Simulation summary

With PBEsol, we obtain for substitutional Si on the Ga site in gallium monoarsenide (GaAs) (charge state +1) a Si-As bond length (4 nearest As atoms) of 2.40 angstrom and a Si–As stretching force constant for the 4 nearest As neighbors of 6.2 eV/Å².